Simulation summary

Calculations on Y2Sc4AlInN8 [P-1, no. 2] with DFT (LDA) (remark: doubtful: it includes the strain energy of another functional's geometry) yield a mixing enthalpy with respect to C2/m YSc2InN4 and C2/m YSc2AlN4 of 8.890 meV atom⁻¹.